DFT results

Q: What does PBEsol ΔSCF on r2SCAN+rVV10 geometries give for a Si atom (in C6H18N3Si; bonded to 3 N, and to 3 Co of the surface) of reacted SiH(NMe2)3 (split into C6H18N3Si (on Co) and H (on Co)) on clean (0001) surface of cobalt (θ = 1.19 nm⁻²) (remark: its lab check passed, but had no case like this; other products may be lower)?
A: The core-level Si 2p3/2 binding energy (from the Fermi level, calibrated to one measured line) is 100.64 eV.